When the reaction [C6H5N]H* + MoF6 → [C6H5N]MoF5* + HF at a full inhibitor layer of aniline (bound by aniline → C6H6N* + ½ H2; 4.5 per nm²) on clean TiN (100) facet (at a gas pressure of 10 Pa, in a 1.78 nm² simulation cell) is calculated with transition-state theory on optB88-vdW//r2SCAN+rVV10 (remark: not checked against measurements; from a constrained structure, not a true saddle; the adsorbed precursor is ionized, so this holds only at about one per cell; the top may be a constrained point on the way into the layer; with estimated vibrations), the log10 of the net rate per site in s⁻¹, ignoring competing reactions (250 °C) is -6.6, the log10 of the net rate per site in s⁻¹, ignoring competing reactions (400 °C) is -5.0 and the log10 of the net rate per site in s⁻¹, ignoring competing reactions (550 °C) is -3.9.

When the reaction MoOF4 → MoF4* + O* at a full inhibitor layer of acetic acid (bound by AcOH → C2H3O2* + ½ H2; 7.4 per nm²), less one molecule per cell, on bare W(110) (1.48 nm² cell) is calculated with r2SCAN+rVV10 (remark: the inhibitors move aside, over an unknown barrier), the reacting Mo-O distance at the transition state is 2.51 Å, the reacting Mo-W distance at the transition state is 3.66 Å and the reacting O-W distance at the transition state is 2.00 Å.

We ran r2SCAN+rVV10 on rev-vdW-DF2 geometries on an ordered monolayer of the silanetriol C8H20O3Si (O-H* + R-Si(OH)3 → O-Si(OH)2R* + H2O, R = octyl) on β-Si3N4(0001) surface with 6.0 OH/nm² and 6.0 NH/nm² (remark: this kind of calculation missed its lab check; the silanes aren't cross-linked) and found that its packing density with the lowest energy per molecule (out of 2 and 4) is 2.00 molecules/nm².

We ran r²SCAN on the NiAl(110)/O-terminated α-quartz SiO2(0001) coincidence interface with Cl substituted on Ni sites (1 solute per 1.74 nm², 15:8 surface unit cell match, twist angle 30°, SiO2 strain 2.9% and 0.8%) (remark: not checked against measurements; an idealized interface, with no sites tried inside the SiO2; the partner has distorted; a lower, rearranged form isn't counted; the conductor would break within itself first; the fracture surfaces are metastable; the bare oxygen-rich face may have a lower form) and found that its free-surface segregation energy from a substitutional site in bulk NiAl (negative if bound) (solute on the NiAl fracture surface) is -5.81 eV.

When a V_O complex with 2 N replacing 2 neighboring O, near the a-Al2O3/a-InGa3Zn2O8 interface (a-Al2O3 side of interface 1, d = 0.7 Å) is calculated with HISS (remark: one site in one model; the same calculation in HSE06 missed its lab check), the transition level above valence band of amorphous InGa3Zn2O8 (+3/+2) is 2.24 eV.

When an O atom (of a hydroxyl; neighbours Ga at 1.87 Å (which has 4 O), In at 2.21 Å (6 O); H at 0.964 Å; 0.96 Å from the defect) at interstitial H (charge +1; as a hydroxyl; nearest metals Ga at 2.4 Å, In at 2.7 Å, Ga at 3.3 Å, Zn at 3.5 Å and Ga at 3.7 Å) in amorphous InGaZnO4 with a low mass density of 4.75 g cm⁻³ is calculated with LAK on r2SCAN geometries (remark: such values missed their lab check; a learned potential made the glass; the sign means little, as η is near 1), the quadrupole coupling C_Q of ¹⁷O is -7.31 MHz and the field-gradient asymmetry η is 0.97.

When a Ga atom (neighbours O at 1.81, 1.82, 1.84 and 1.87 Å; nearest metal Ga at 3.04 Å; 6.08 Å from the defect) at an O vacancy holding one H (charge 0; as H on metal; the missing O was bonded to 3 Ga; nearest metals Ga at 1.5 Å, Ga at 2.0 Å, Ga at 2.7 Å, Zn at 2.8 Å and Zn at 3.4 Å) in amorphous Ga-Zn oxide (Ga:Zn = 2:1) is calculated with HSE06 on r2SCAN geometries (remark: not checked against measurements; a learned potential made the glass; this method's Ga and In couplings were 30 to 70% too small in two measured radicals; the isotropic part lacks core polarization; this form is never the stable one in HSE06), the isotropic ⁶⁹Ga hyperfine coupling is 75.8 MHz, the principal ⁶⁹Ga hyperfine value (smallest in size) is 72.4 MHz, the principal ⁶⁹Ga hyperfine value (middle in size) is 73.0 MHz and the principal ⁶⁹Ga hyperfine value (largest in size) is 82.0 MHz.

When one Cl2 molecule in organosilicate glass (SiCOH) with one methyl group to three Si (modelled as Si30C10O55H30) (at one cell's lowest site, centred 2.61 Å from the nearest atom of the undisturbed glass, closest contact Cl to H 2.73 Å) is calculated with PBE0-D3(BJ) on r2SCAN+rVV10 geometries (remark: not checked against measurements; the glass is a bond-switching model), the solution energy (from the free gas, negative if bound) is -0.46 eV.

When intact adsorbed tricarbonyl(1,3-cyclohexadiene)ruthenium on hydroxylated monoclinic HfO2 (-111) facet with 2.3 terminal OH and 2.3 μ-OH groups per nm² (surface coverage 0.76 nm⁻²) is calculated with r2SCAN on r2SCAN+rVV10 geometries, the shift of the vacuum level by the adsorbate (relative to the adsorbate-free surface) is -0.66 eV.

When the reaction Hacac → C5H7O2* + H* (by C-H scission, with further changes of bonds; Hacac = acetylacetone (enol)) on bare platinum(111) (surface cell area 1.07 nm²) is calculated with optB88-vdW//r2SCAN+rVV10 (remark: r2SCAN+rVV10 missed its lab check on barriers; its electronic state is in doubt), the activation barrier (from the adsorbed state) is 0.84 eV and the transition-state energy (relative to the separated reactants) is -0.28 eV.

When gaseous ZrCl4(PH3)⁻ (doublet, anion of: tetrachloro(phosphine)zirconium) is calculated with ωB97X-D3(BJ), the Hirshfeld charge on the Zr atom is 0.28 e, the least positive Hirshfeld charge on one Cl atom is -0.37 e, the most positive Hirshfeld charge on one Cl atom is -0.33 e, the Hirshfeld charge on the phosphine ligand is 0.09 e, the Hirshfeld spin population on the Zr atom is 0.75 and the lowest Hirshfeld spin population on one Cl atom is 0.03.

When a Ga atom (bonded to 4 O; 3.77 Å from the defect) at an O vacancy (charge 0; the missing O was bonded to 1 Ga and 2 Zn; nearest metals Zn at 1.6 Å, Ga at 1.6 Å, Zn at 2.2 Å, Zn at 2.6 Å and Ga at 3.3 Å) in amorphous In-Ga-Zn oxide (In:Ga:Zn = 1:3:6) is calculated with r²SCAN (remark: such values missed their lab check; a learned potential made the glass), the quadrupole coupling C_Q of ⁷¹Ga is -19.5 MHz and the field-gradient asymmetry η is 0.89.

When [VF3(OH)(H2O)2] in aqueous solution (octahedral, spin multiplicity 2) is calculated with B3LYP-D4/C-PCM with 12 explicit outer waters (remark: a species often fell apart among outer waters), the mean bond length from V to F is 1.809 Å, the mean bond length from V to hydroxide is 1.810 Å, the mean bond length from V to water is 2.131 Å, the number of hydrogen bonds donated to the outer waters is 5 and the number of hydrogen bonds accepted from the outer waters is 3.

We ran ωB97M-V/SMD//B3LYP-D4 on the second intermediate in the aqueous cleavage of the Si-Si bond of Si(SiH3)2(OH)-SiH3 (a cluster model of silicon) by water (4 further explicit waters, in pure water, associative path; at this point: adduct) and found that its Si-Si Wiberg bond order (bond to the leaving group) is 0.82, its intrinsic atomic orbital charge on the central Si is 0.71 e and its intrinsic atomic orbital charge on the leaving Si is 0.20 e.

We ran rev-vdW-DF2 on Al(EtCp)Cl adsorbed on Al-terminated RuAl(100) and found that its shortest bond from adsorbate Al to surface Ru is 2.39 Å, its shortest bond from adsorbate Al to surface Al is 2.78 Å, its shortest bond from adsorbate Cl to surface Al is 2.46 Å, its longest C-C bond length within the adsorbate is 1.53 Å, its Al-C bond length within the adsorbate is 2.18 Å and its Al-Cl bond length within the adsorbate is 2.34 Å.

We ran CCSD(T)//ωB97X-D3(BJ) on the gas-phase dissociative electron attachment e⁻ + SiH2FI → SiHFI⁻ + H (remark: not checked against measurements) and found that its thermochemical threshold energy at 0 K is 1.52 eV.

We ran r2SCAN+rVV10 on an O atom (bonded to C, and to 3 Mo of the surface) of intact adsorbed hexafluoroacetylacetone (enol) on Mo(110), with half a layer of O in threefold hollows (2×1) (coverage 0.89 per nm²) (remark: at best metastable, as a reacted form is lower) and found that its bond length O-C is 1.36 Å, its shortest bond length O-Mo (to the surface) is 2.13 Å, its longest bond length O-Mo (to the surface) is 2.34 Å and its height above the adsorbate-free surface's top heavy atom is 0.4 Å.

When the gas-phase dissociative ionization e⁻ + Sn(OH)(OiPr) → Sn(OH)⁺ + OiPr + 2 e⁻ is calculated with r2SCAN-D4//ωB97X-D3(BJ) (remark: not checked against measurements), the thermochemical threshold energy at 0 K is 10.26 eV.

We ran rev-vdW-DF2 on NO adsorbed on Rh(111) (supercell area of 1.01 nm²) and found that its work function (1.0 per nm²) is 5.64 eV, its mean Bader charge per adsorbate (1.0 per nm²) is -0.48 e, its work function (4.0 per nm²) is 6.09 eV, its mean Bader charge per adsorbate (4.0 per nm²) is -0.44 e, its work function (6.0 per nm²) is 6.28 eV and its mean Bader charge per adsorbate (6.0 per nm²) is -0.41 e.

When gaseous Ru(CO)3(NH3) (name: amminetricarbonylruthenium) is calculated with ωB97X-D3(BJ), the largest C-Ru-N angle is 174 degrees.

When Rh ad-cluster of 4 atoms on Ti(0001) (lowest-lying isomer found, unreacted with the support) is calculated with r2SCAN+rVV10 (remark: this method missed its lab check; the slab's magnetism may be an artefact), the binding energy per atom against isolated adatoms (positive if bound) is 0.25 eV, the energy to detach one atom as an isolated adatom is 0.35 eV, the energy per atom relative to the bulk metal is -0.77 eV, the binding energy per atom against free atoms (positive if bound) is 6.55 eV and the energy to split into adsorbed clusters of 2 and 2 atoms is 0.28 eV.

When gaseous Si(OMe)3(OPh) is calculated with PBE0-D3(BJ), the dipole moment is 0.98 D, the HOMO energy is -6.58 eV, the calculated HOMO-LUMO gap is 6.40 eV, the zero-point energy is 590.7 kJ/mol, the standard entropy at 298 K is 548 J/(mol K) and the harmonic wavenumber of the strongest infrared band is 1152 cm-1.

When Na substituted at the Ti position in non-crystalline Ti42Si8N50 (mean value over the sites sampled) is calculated with r²SCAN (remark: not checked against measurements; a learned potential made the glass; other atoms move most in some hops; some hops don't start from their lowest state; only 2 sites gave a value; sites were chosen for an easy hop of the host's atom), the activation energy of the vacancy hop relative to Ti's own (barrier difference less binding) is -0.21 eV.

When the band of the antisymmetric C-H stretch of CH3 bonded to Si (18 modes per cell) on fully CH3-passivated Si(111) (one group on each first-layer atom) (1.2 nm² surface cell) is calculated with rev-vdW-DF2, the mean length of the stretching bonds is 1.101 Å.

We ran rev-vdW-DF2//r2SCAN+rVV10 on bis(cyclopentadienyl)ruthenium adsorbed on a full inhibitor layer of bis(dimethylamino)dimethylsilane (bound by SiMe2(NMe2)2 → SiC6H17N2* + ½ H2; 1.9 per nm²) on bare ruthenium(0001) (surface cell area 1.57 nm²) (remark: not checked against measurements) and found that its molecular adsorption energy (negative if bound) is -0.66 eV.

When the reaction [In(H2O)6]³⁺ + C4H5NO4²⁻ ⇌ [In(C4H5NO4)(H2O)3]⁺ + 3 H2O in aqueous solution (ligand, in any protonation state: L-aspartate) is calculated with ωB97M-V/SMD//B3LYP-D4 with 12 explicit outer waters plus a DLPNO-CCSD(T) correction found without them (remark: the same calculation in ωB97M-V/SMD missed its lab check; the method's mean absolute error on like measurements is 2.3 log units), the log10 of the binding constant at 25 °C is 15.5.

We ran PBE0-D3(BJ)//ωB97X-D3(BJ) on the gas-phase dissociative ionization e⁻ + SnHEt3 → SnHEt2⁺ + C2H5 + 2 e⁻ (remark: not checked against measurements) and found that its thermochemical threshold energy at 0 K is 9.11 eV.

When wurtzite Al0.67Sc0.33N with 8.33% B on the cation sublattice (film orientation (0001), +2% biaxial strain, Al28Sc16B4N48 simulation cell, one quasi-random structure) is calculated with r2SCAN+rVV10, the density is 3.336 g/cm³, the effective polar phonon frequency (perpendicular to c) is 587 cm-1 and the effective polar phonon frequency (along c) is 413 cm-1.

We ran r2SCAN on r2SCAN+rVV10 geometries on a Si atom (bonded to N and 3 C) of intact adsorbed SiMe3(NMe2) on clean monoclinic ZrO2(-111) surface (surface coverage 0.75 nm⁻²) and found that its Bader charge of Si (ground state) is 2.84 e, its Bader charge of Si (with the core hole, counting its charge) is 2.03 e and its adsorbate's gain of Bader electrons with the core hole (which overstates the charge transfer) is 0.10.

We ran HSE06 + Boltzmann transport with a constant mean free path on SrAu5 (P6/mmm) (r2SCAN structure) (remark: not checked against measurements) and found that its transverse orbital magnetoresistance Δρ/ρ (averaged over three axes, with field times mean free path at 100 T nm) is 3.4 %, its transverse orbital magnetoresistance Δρ/ρ (averaged over three axes, with field times mean free path at 1000 T nm) is 63 %, its longitudinal orbital magnetoresistance Δρ/ρ (averaged over three axes, with field times mean free path at 100 T nm) is 1.7 % and its longitudinal orbital magnetoresistance Δρ/ρ (averaged over three axes, with field times mean free path at 1000 T nm) is 28 %.

When Co substituting for Ti at the (011) twin boundary in C54 TiSi2 (0.88 solute atoms per nm², with a the shortest axis and c the longest) is calculated with PBEsol (remark: not checked against measurements; the solute's site lies off the boundary plane), the segregation energy from the same sort of site in bulk TiSi2 (negative if bound) (most stable site) is 0.04 eV.

We ran RPBE//r2SCAN+rVV10 on the etch step *NbF2 + *F → NbF3(g) (the Nb is an adatom, and takes F from the terrace) on Nb(110) with 0.8 F per nm² on its terrace (1.23 nm² cell) (remark: not checked against measurements; the open-shell product is less sure) and found that its reaction energy (to the separated products) is 2.91 eV and its desorption energy of the gaseous product is 2.51 eV.